DFT results

With SOGGA, we obtain for D022 Pd3In a volume of 15.5 Å3/atom.